Calculated properties

With r2SCAN+rVV10, we obtain for tetragonal GeO2(110) with a marcasite-type OsSb2(010) overlayer a work of separation per unit area of 0.48 J m-2, a smallest cross-interface atomic separation of 2.10 Å and an interface dipole of -1.11 eV.
Calculations on In0.3125Al0.6875As0.3125Sb0.6875/Al0.125Ga0.875As0.375Sb0.625 on GaSb(001) with HSE06 with spin–orbit coupling yield an electron barrier from In0.3125Al0.6875As0.3125Sb0.6875 into Al0.125Ga0.875As0.375Sb0.625 of -0.601 eV, a hole barrier from In0.3125Al0.6875As0.3125Sb0.6875 into Al0.125Ga0.875As0.375Sb0.625 of -0.295 eV, a calculated bandgap of In0.3125Al0.6875As0.3125Sb0.6875 of 1.338 eV and a calculated bandgap of Al0.125Ga0.875As0.375Sb0.625 of 0.442 eV.